[r2SCAN+rVV10] K₂MgSn₂S₆ [No. 12], calculated at 300 K: median MFP of heat-carrying phonons = 20 nm, thermal-conductivity-weighted median phonon group velocity = 2.7 km/s, median heat-carrier lifetime = 7.0 ps
[HSE06+SOC] wurtz-stannite Cu₂MgSiS₄, electron transport: thermopower S with 1e+18 carriers/cm³ at 300 K = -328 μV K⁻¹, thermopower S with 1e+19 carriers/cm³ at 300 K = -150 μV K⁻¹, thermopower S with 1e+20 carriers/cm³ at 300 K = -88 μV K⁻¹, thermopower S with 1e+21 carriers/cm³ at 300 K = -52 μV K⁻¹
[DFT-r2SCAN] Na₂SO₄ (sodium sulphate) [No. 63]: mean force-constant self-term for Na = 51 N/m, mean force-constant self-term for S = 1263 N/m, mean force-constant self-term for O = 360 N/m
[HSE06+SOC] Ba₂CaUO₆ [No. 14], valence-band holes: maximum power factor per unit relaxation time (PF/τ) at 300 K = 15 ×10¹⁰ W/(m K² s), maximum power factor per unit relaxation time (PF/τ) at 600 K = 14 ×10¹⁰ W/(m K² s), maximum power factor per unit relaxation time (PF/τ) at 900 K = 14 ×10¹⁰ W/(m K² s)
[r2SCAN+SOC] Sr₂YTaO₆ (strontium yttrium tantalate) [No. 87], valence-band holes: thermopower S with 1e+18 carriers/cm³ at 900 K = 913 μV K⁻¹, thermopower S with 1e+19 carriers/cm³ at 900 K = 715 μV K⁻¹, thermopower S with 1e+20 carriers/cm³ at 900 K = 516 μV K⁻¹, thermopower S with 1e+21 carriers/cm³ at 900 K = 318 μV K⁻¹
[r2SCAN+SOC] KSr(CO₃)F (potassium strontium carbonate fluoride) [No. 187], valence-band holes: maximum power factor per unit relaxation time (PF/τ) at 300 K = 12 ×10¹⁰ W/(m K² s), maximum power factor per unit relaxation time (PF/τ) at 600 K = 20 ×10¹⁰ W/(m K² s), maximum power factor per unit relaxation time (PF/τ) at 900 K = 25 ×10¹⁰ W/(m K² s)
[DFT-r2SCAN] BaBiO₂F [No. 11]: mean LO phonon frequency ωLO = 47 meV
[DFT-r2SCAN] Mn6Si2B [P-62m]: percent expansion of the a axis for 1% volume expansion = 0.31, % change in c per 1% change in cell volume = 0.38